With MACE-MPA-0 (machine-learned potential), we obtain for Re7Fe (Fm-3m) (remark: without LO-TO splitting) a highest Γ-point phonon frequency of 126 cm-1.

With MACE-MPA-0 (machine-learned potential), we obtain for AgCuIn2Ni2 (No. 156) (remark: without LO-TO splitting) a highest Γ-point phonon frequency of 191 cm-1.